Simulation summary

Pd3LaSi (P4mm); r²SCAN; phonon-induced electrical resistivity parallel to the basal plane at 300 K 43.12 μΩ-cm; phonon-induced electrical resistivity in the c direction at 300 K 27.88 μΩ-cm; EPC constant λ 0.595; conduction-electron mean free path at 300 K 5.250 nm
CuTi4 (I4/mmm); r²SCAN (remark: doubtful); phonon-induced electrical resistivity parallel to the basal plane at 300 K 130.8 μΩ-cm; phonon-induced electrical resistivity in the c direction at 300 K 131.1 μΩ-cm; EPC constant λ 2.214; conduction-electron mean free path at 300 K 1.594 nm